Computed values

Compound  Symmetry  Case  Method  Remark  Result
VCo₃Pd₂  C2/m, monoclinic  (101̄) surface plane  PBEsol  -  work function Φ 4.9 eV
PtSi₂O₆  C2, monoclinic  -  r2SCAN  -  computed minimum vertical gap between the valence and conduction bands 0.66 eV
Ni2InSb3  Pm  -  r²SCAN+rVV10  -  formation energy -0.2 eV per atom
Li2VO2  P-3m1  -  r²SCAN+U  -  spin-spiral energy gain over the lowest collinear state 8.7 meV per magnetic atom; spin-spiral rotation angle per unit length 845 ° per nm; real-space periodicity of the spiral magnetic order 4 Å; angular deviation δθ from collinearity for the nearest twisted spin pair in the magnetic spiral 60 degrees
K₂NiAs₂  Cmcm, orthorhombic  -  r²SCAN+rVV10  -  density 3.71 g/cm3; E_compound − E_competing phases -20 meV atom⁻¹; cohesive energy (E_coh) 3.10 eV per atom
Hf₅TiN₅  C2/m, monoclinic  (201̄) surface plane  r2SCAN  -  surface formation energy 1.7 J/m2
KPtTe₃  P2₁/c, monoclinic  spin-unpolarized  r2SCAN  -  formation energy -0.6 eV per atom
V₂NiCu  Ama2, orthorhombic  -  r2SCAN  -  cell volume per atom 12 Å³ per atom
Ag₂CuPO₄  P2₁/c, monoclinic  -  r²SCAN+rVV10  -  formation energy -1.3 eV per atom
ordered ZnTe₀.₇₅Se₀.₂₅  P4̄3m, cubic  -  r2SCAN  -  incompressibility 53 GPa
ScMnSi  P6̄2m, hexagonal  -  r2SCAN  -  largest atomic magnetic moment 3.39 Bohr magnetons; saturation magnetization 0.00 T; modulus of the electron spin polarization P(E_F) 0.00 %; FM stabilisation energy against the most favourable competing order -71 meV per magnetic atom
LaCoC  P4/mmm, tetragonal  -  r2SCAN  -  density 6.50 g/cm3; E_compound − E_competing phases 70 meV atom⁻¹; cohesive energy (E_coh) 5.58 eV per atom; Fermi-level density of states 0.42 per eV per atom
Fe₂VO₅  C2/c, monoclinic  -  r²SCAN+U  -  largest atomic magnetic moment 3.86 Bohr magnetons; saturation magnetization 0.00 T; FM stabilisation energy against the most favourable competing order -101 meV per magnetic atom
Cu₂RuO₃  P1̄, triclinic  -  r2SCAN  the magnetic order is undecided  net magnetic moment μ 0.2 Bohr magnetons per atom
Cu2CoSbO5  C2/c  -  r²SCAN+U+rVV10  the magnetic order is undecided  net magnetic moment μ 0.0 Bohr magnetons per atom
Ba5Sb3  P63/mcm  -  r²SCAN+rVV10  the magnetic order is undecided  largest atomic magnetic moment 0.06 Bohr magnetons; saturation magnetization 0.03 T
ordered ScGa₀.₅Al₀.₅  Fm3̄m, cubic  -  PBEsol  -  incompressibility 82 GPa
ZrV2S5  P-1  -  r²SCAN+rVV10  the magnetic order is undecided  largest atomic magnetic moment 1.83 Bohr magnetons; saturation magnetization 0.30 T; modulus of the electron spin polarization P(E_F) 100 %; FM stabilisation energy against the most favourable competing order -1 meV per magnetic atom
LiScSn  F-43m  -  r2SCAN  -  cell volume per atom 25 Å³ per atom
Hf₃CN  R3m, rhombohedral  (0001) surface plane  r2SCAN  -  surface formation energy 2.3 J/m2
Ti₄N  Cmmm, orthorhombic  (130) surface plane  r2SCAN  -  surface formation energy 2.1 J/m2
FePtInO₅  P2₁, monoclinic  -  r²SCAN+U  -  net magnetic moment μ 0.0 Bohr magnetons per atom
K₃Pd₄Tl₄  I4̄3m, cubic  -  r2SCAN  -  density 7.58 g/cm3; E_compound − E_competing phases -13 meV atom⁻¹; cohesive energy (E_coh) 2.73 eV per atom; Fermi-level density of states 0.53 per eV per atom
AgGe₄As₃  P4̄3m, cubic  start: HSE06  G0W0 from HSE06 with spin-orbit coupling  -  G₀W₀ margin of the topological class 0.14 eV; E_inv (G0W0, negative for inverted bands) -0.84 eV; lasting inversion energy E_inv at the G_0W_0 level -0.14 eV
Ge₃N₄  R3̄m, rhombohedral  (0001) surface plane  r2SCAN  -  ionisation energy 7.0 eV
Be2CON2  Fmm2  -  r²SCAN+rVV10  -  density 2.46 g/cm3; E_compound − E_competing phases 28 meV atom⁻¹; cohesive energy (E_coh) 6.06 eV per atom
Fe₃Co  R3̄m, rhombohedral  -  r2SCAN  -  G 103 GPa; Young modulus 262 GPa
CaCo2B2N  I4/mmm  -  r2SCAN  -  largest atomic magnetic moment 0.93 Bohr magnetons; saturation magnetization 0.00 T; modulus of the electron spin polarization P(E_F) 0.00 %; FM stabilisation energy against the most favourable competing order -28 meV per magnetic atom
RuVO5  P21/c  -  r²SCAN+rVV10  -  formation energy -1.8 eV per atom
Ge2TaSe4  P3m1  -  r²SCAN+rVV10  the magnetic order is undecided  largest atomic magnetic moment 0.34 Bohr magnetons; saturation magnetization 0.05 T; modulus of the electron spin polarization P(E_F) 57 %; FM stabilisation energy against the most favourable competing order 1 meV per magnetic atom
wurtzite MnO  P63mc  -  r²SCAN+U  -  net magnetic moment μ 0.0 Bohr magnetons per atom
MnCoB2  Pmc21  -  r2SCAN  -  cell volume per atom 8 Å³ per atom